Calculated properties

O on the C site (O<sub>C</sub>) (next to 2 Hf and 4 Ti) in Ti<sub>3</sub>Hf<sub>2</sub>C<sub>2</sub>N<sub>3</sub> (C2) (1 of 10 replaced) was studied in PBEsol, where its near-Fermi-level density of states (DOS, window half-width ≈ 0.4 eV) equals 0.349 states/eV per atom.